Fe2SbPSe6, sheet, +6% biaxial strain in its plane by r²SCAN+rVV10 => largest on-site spin moment 1.261 μ_B
Sr2GdMoO6 in P2_1/c by PBE+U => largest on-site spin moment 6.840 μ_B
Cu2Cr6B4O17 in Cm by r2SCAN meta-GGA => largest on-site spin moment 2.870 μ_B
VHf2NbO8 in I-4 by DFT (PBEsol) => largest on-site spin moment 1.365 μ_B
MgNiO2 in R-3m by r2SCAN meta-GGA => largest on-site spin moment 1.643 μ_B
Gd2AuGa6Si4 in R-3m by PBE+U => largest on-site spin moment 6.930 μ_B
Mg3Mn4Al2 in P-1 by DFT (PBE) => largest on-site spin moment 2.810 μ_B
β-Cu2P2O7 in C2/m, +0.5% biaxial strain in the (100) plane by PBE+U+D3(BJ) (remark: not the ground state) => largest on-site spin moment 0.762 μ_B
CuInF4 in R-3m by DFT-LDA => largest on-site spin moment 0.112 μ_B
Li4RuIrO6 in C2, +2.4% biaxial strain in the (010) plane by DFT (PBEsol) => largest on-site spin moment 1.285 μ_B
La2FeAlO6 in Fm-3m by DFT (PBE) => largest on-site spin moment 4.012 μ_B
BaZn2V2O8 in P-3m1 by r2SCAN meta-GGA => largest on-site spin moment 0.000 μ_B
LaPrCl6 in P-6, +1.6% biaxial strain in the (0001) plane by HSE06 hybrid DFT => largest on-site spin moment 1.905 μ_B
VCrCl6, sheet, +0.5% uniaxial strain in its plane, at right angles to a shortest lattice vector by DFT (PBE) => largest on-site spin moment 3.019 μ_B
BaSrFeBiO6 in F-43m by DFT (PBE) (remark: not the ground state) => largest on-site spin moment 2.554 μ_B
CoIn2F8 in P21/c by r2SCAN meta-GGA => largest on-site spin moment 2.780 μ_B